Simulation summary

crystal	symmetry	functional	N(E<sub>F</sub>) [per eV per atom]
MgPd<sub>15</sub>Cu<sub>4</sub>	P4/mmm, #123	r²SCAN	1.06